First-principles data

Within r²SCAN+rVV10, a wurtzite Zn0.67Mg0.33O(0001) film sandwiched between Zr-terminated ZrN(111) electrodes under short-circuit conditions (8 cation planes thick, ordered alloy with zigzag chains of the rarer cation, rock-salt ZrN strained to fit the film, single domain, at the interface that the polarization points toward) (remark: not checked against measurements; an interface reacted) is found to have an areal density of contacts between magnesium in the film and zirconium in the electrode of 11.0 per nm², a shortest Mg(film)–Zr(electrode) distance of 3.70 angstrom and an average Mg(film)–Zr(electrode) bond length of 3.72 angstrom.